| compound | symmetry | system | method | remark | result |
|---|---|---|---|---|---|
| Ag2AlCo3 (100) surface | C2/m, #12 | d_slab = 8.1 Å | SevenNet-0 (machine-learned potential) | - | surface energy 1.58 J m⁻² |
| Ge2SbS3 | P-1 | neutral Ge vacancy (3-fold site), 36-atom cell | DFT-HSE06 | - | D(E) averaged from about 0.4 eV below to about 0.4 eV above EF 0.160 states/eV per atom |
| Nb6MoRu | I4/mmm | (100) surface, 4.5 Å film | DFT-r2SCAN | - | WF 4.34 eV |
| HfTiCoIn | P4mm | - | DFT-HSE06 | - | calculated E_gap 0.00 eV |
| Zr2AuHg | Fmmm | - | DFT-PBEsol | - | D(E) averaged from about 0.4 eV below to about 0.4 eV above EF 0.946 states/eV per atom |
| O4WZn2 (001) surface | C2/c, #15 | d_slab = 8.7 Å | DFT-HSE06 | doubtful: the cells may differ in a second way, such as a distortion that only some of them made, so their differences needn't come from the stated change | calculated E_gap 2.57 eV |
| BGaRu2 | C2/c, #15 | point defect Pt_Ru, 1-in-12 replacement | PET-OMAD-S (machine-learned potential) | - | energy of substitution 0.02 eV |
| Fe3Ga3HfRh3Ti2 | Imm2, #44 | - | DFT-PBEsol | - | D(E) averaged from about 0.4 eV below to about 0.4 eV above EF 0.299 states/eV per atom |
| GaAlAs2 | P1 | neutral Kr interstitial, 24-atom cell, from the pure elements | rev-vdW-DF2 | doubtful: it includes the strain energy of another functional's geometry | formation energy 5.42 eV |
| NbTi (110) surface | I4/mmm, #139 | d_slab = 4.9 Å | vdW-DF2 | - | WF 3.85 eV |
| C8Hf3NbTa4 | P2/m, #10 | neutral point defect V_C (next to 3 Hf and 3 Ta), 32-atom simulation cell, with respect to the elemental phases | DFT-PBEsol | - | formation energy 1.18 eV |
| La2Cu3Ga6 | P-62m | (10-10) surface, 19.7 Å film | DFT-r2SCAN | doubtful: the cells may differ in a second way, such as a distortion that only some of them made, so their differences needn't come from the stated change | WF 3.56 eV |
| CHfN3Zr3 | P4mm, #99 | point defect Pb_Zr (next to 6 N), 1-in-12 replacement | AM05 | - | D(E) averaged from about 0.4 eV below to about 0.4 eV above EF 0.277 states/eV per atom |
| Pt2ScY (110) surface | Fm-3m, #225 | d_slab = 7.1 Å | DFT-r2SCAN | - | D(E) averaged from about 0.2 eV below to about 0.2 eV above EF 0.659 states/eV per atom |
| Mo2S2SeTe | Pm, #6 | sheet, layer count 1 | rVV10 | doubtful | electron affinity (EA) 3.93 eV |
| MoCo3Al2 | P4/mmm | - | r2SCAN+rVV10 | - | D(E) averaged from about 0.4 eV below to about 0.4 eV above EF 0.498 states/eV per atom |
| Ge3SiSn2 | P1, #1 | neutral point defect V_Ge (site 2 of 6), 24-atom simulation cell, with respect to the elemental phases | PET-OMat-S (machine-learned potential) | - | formation energy 2.02 eV |
| In6Ni3Pd | P3m1, #156 | - | DFT-r2SCAN | - | lattice parameter a 4.426 angstrom; cell length c 10.73 angstrom |
| Pt2S4Te2V | C2/m, #12 | - | DFT (LDA) | doubtful | D(E) averaged from about 0.2 eV below to about 0.2 eV above EF 0.447 states/eV per atom; degree of spin polarisation around EF 74.97 % |
| tetragonal STl (100) surface | I4/mcm, #140 | d_slab = 3.8 Å | r2SCAN+rVV10 | - | ionisation energy 5.72 eV |
| CaZn2Ga3 | P6/mmm | Ni substituting for Zn, 1 in 12 | DFT-HSE06 | - | energy of substitution -0.91 eV |
| CuHf3Te2Ti3 | P-62m, #189 | - | PBEsol+DMFT | - | largest long-lived d-shell local moment in the paramagnetic state 0.173 μB; max. instantaneous d moment 1.666 μB; ratio of the quasiparticle effective mass to the band mass 1.142 |
| CaAlAsO | P63mc | (11-20) surface, 9.7 Å film | DFT-HSE06 | - | calculated smallest direct gap 2.942 eV |
| N6TaZr5 | Pm, #6 | point defect As_N (next to 1 Ta and 5 Zr), 1-in-12 replacement | DFT-r2SCAN | - | lattice parameter a 3.200 angstrom; b-axis length 5.582 angstrom; cell length c 8.514 angstrom; average of the 6 shortest interatomic distances from the doping site 2.494 angstrom; volume change per atom 5.713 % |
| wurtzite-stannite Cu2GeS4Zn | - | vanadium incorporated on the Zn sublattice, 1-in-4 replacement | r2SCAN+D3(BJ)-ATM | - | net spin magnetisation per cell 3 μB; maximum site-projected spin moment 2.359 μB |
| CGaTi2 | R3m, #160 | - | DFT-r2SCAN | - | heat of formation -0.85 eV atom⁻¹ |
| AgMg3Pt12 | P4/mmm, #123 | point defect Li_Mg (site 1 of 2), 1-in-6 replacement | r2SCAN+SOC | - | D(E) averaged from about 0.4 eV below to about 0.4 eV above EF 0.751 states/eV per atom |
| β-AuTi3 | - | point defect Pt_Ti, 1-in-24 replacement | MACE-MPA-0 (machine-learned potential) | - | energy of substitution -1.14 eV |
| CaIr2O6 | P-31m | (11-20) surface, 7.9 Å film | DFT-r2SCAN | - | surface energy 1.33 J m⁻² |
| Cu2ZnAsS4 | I-42m | Te substituting for S, 1 in 16 | DFT-HSE06 | doubtful: the cells may differ in a second way, such as a distortion that only some of them made, so their differences needn't come from the stated change | D(E) averaged from about 0.4 eV below to about 0.4 eV above EF 0.205 states/eV per atom |
| Hg2SeTe (110) surface | Pmn2_1, #31 | d_slab = 8.0 Å | DFT-PBEsol | - | ionisation energy 5.38 eV |
| Co4Ni3 (0001) surface | P6_3/m, #176 | d_slab = 7.9 Å | DFT-PBEsol | - | net magnetic moment μ 1.26 Bohr magnetons per atom |